Zr4N3O (Cmmm) | HSE | ΔHf: -2.01 eV atom⁻¹
(101)-oriented Ta4CoP surface (P4/mcc), 7.7 Å thick | r²SCAN+rVV10 | work function Φ: 4.33 eV
CaY3 (P-6m2), Zr substituting for Y (ZrY) (next to 12 Y), 1/27 substitution | r²SCAN+D3(BJ)-ATM (remark: doubtful: it includes the strain energy of another functional's geometry) | energy of substitution: 0.29 eV
Be8Se5O3 (Cm) | HSE | calculated energy band gap: 2.88 eV
ordered Zr0.5Ti0.5Se1.5Te0.5 (P3m1), Ga substituting for Ti (GaTi), 1/4 substitution | HSE06+D3(BJ) | energy of substitution: 2.72 eV
(10-10)-oriented ScCu3Ga2 surface (P63/mmc), 10.7 Å thick | r²SCAN | surface energy: 1.54 J m-2
Ag3PSe4 (Pmn21), Ge substituting for P (GeP), 1/4 substitution | HSE (remark: doubtful: it includes the strain energy of another functional's geometry) | energy of substitution: 0.14 eV
Mg2Co3Ga, (10-10)-oriented film, film thickness ~8 Å, plane indexed on the ordered lattice, Cu replacing the outermost Co atoms | GGA-PBEsol | calculated energy band gap: 0.00 eV
(110)-oriented TaPt surface (P4/nmm), 11.8 Å thick | r²SCAN | calculated energy band gap: 0.00 eV [experiment: bulk TaPt (phase not stated): band gap = 0 eV (a metal, no gap)]
Ru4FeIr4 (I4/mmm) | GGA-PBEsol | lattice parameter a: 8.008 Å | unit cell dimension c: 3.761 Å | density: 16.92 g/cm³ | mean nearest-neighbor separation: 2.642 Å | minimum atomic pair distance r_min: 2.622 Å
(11-20)-oriented RbMnVCl6 surface (P312), 12.6 Å thick | HSE | calculated energy band gap: 2.60 eV
LaGa2Ge2 (P-3m1), neutral Ga monovacancy (VGa), cell size N_atoms = 30 | HSE | density of states N(E) averaged over approximately EF ± 0.4 eV: 0.237 states/eV per atom
Cu2SnP2 (P-3m1), (10-11) surface, 11.8 Å film | DFT-LDA | density of states N(E) averaged over approximately EF ± 0.2 eV: 0.421 states/eV per atom
(10-10)-oriented RhCo surface (P-3m1), 11.3 Å thick | HSE | work function Φ: 4.49 eV
germanium(IV) sulfide (I-42d), Re substituting for Ge (ReGe), 1/10 substitution | r²SCAN | net magnetic moment of the simulation cell (spin only): 1 μ_B | largest local spin magnetic moment μ_spin: 0.647 μ_B
Ag2CdGeS4 (I-42m), neutral Cd monovacancy (VCd), cell size N_atoms = 32 | r²SCAN | mean radial displacement of the defect's first coordination shell (positive outward): -0.226 Å | maximum change in position of a host atom: 0.260 Å
full-Heusler FeCo2Ga, Re substituting for Ga (ReGa), 1/8 substitution | PET-OMat-S (machine-learned potential) | energy of substitution: 1.79 eV
TaVMo (P4/nmm) | r²SCAN | lattice parameter a: 3.146 Å | unit cell dimension c: 9.471 Å | density: 11.62 g/cm³ | mean nearest-neighbor separation: 2.681 Å | minimum atomic pair distance r_min: 2.647 Å
In8Ga4Sb5P7 (C2) | PET-OMAD-S (machine-learned potential) | GH: 25.76 GPa | Young's modulus (Voigt–Reuss–Hill average): 66.92 GPa | Γ-point frequency of the computational cell's topmost phonon branch: 325.5 cm-1 | energy relative to the composition-weighted average of In2GaP3 and In2GaSb3 in their P-4m2 forms: 39.43 meV/atom | Hill-averaged Poisson ratio: 0.299 | estimated Vickers hardness (empirical correlation): 3.889 GPa
delafossite silver indium oxide | r²SCAN | c44: 9.65 GPa | Hill-averaged Poisson ratio: 0.385
(010)-oriented Co5NiGa6 surface (Cmmm), 18.1 Å thick | WC (remark: doubtful) | work function Φ: 4.74 eV
MgHgSe2 (Pmn21) | HSE | calculated energy band gap: 1.34 eV
(100)-oriented YPt2GaSi surface (P4/nmm), 4.1 Å thick | GGA-PBEsol | surface energy: 1.43 J m-2
ordered W0.75Mo0.25Se1.5Te0.5 (Pmm2), I substituting for Te (ITe), 1/4 substitution | r²SCAN+D3(BJ) | energy of substitution: 1.02 eV
Cs2VF4 (I4/mmm), (100) surface, 4.2 Å film | r²SCAN+D3(BJ)-ATM (remark: not the ground state) | CBM depth below vacuum: 0.57 eV
(11-20)-oriented ordered Hg0.75Zn0.25Te surface (R3m), 9.1 Å thick | PBEsol+D3 (remark: doubtful: it includes the strain energy of another functional's geometry) | surface energy: 0.42 J m-2
ordered Hg0.375Zn0.625S0.75Se0.25 (P3m1), neutral Se monovacancy (VSe) (site 1 of 2), 48 atoms per supercell, pure elements as reference | GGA-PBEsol | energy of formation: 0.54 eV
(10-10)-oriented CsK2At3 surface (P-3m1), 4.5 Å thick | HSE | calculated lowest direct bandgap: 3.312 eV
RhNi4 (I4/m) | DFT-LDA | magnetic moment: 0.67 μB per atom
La3Au8In3 (P-1), neutral Au monovacancy (VAu) (5-fold site), cell size N_atoms = 28 | GGA-PBEsol | density of states N(E) averaged over approximately EF ± 0.4 eV: 0.556 states/eV per atom
perovskite Ti3AlC, Zn substituting for Al (ZnAl), 1/8 substitution | r²SCAN | energy of substitution: 0.41 eV
(110)-oriented Ir4Ni5 surface (I4/mmm), 11.0 Å thick | HSE03 | density of states N(E) averaged over approximately EF ± 0.2 eV: 1.139 states/eV per atom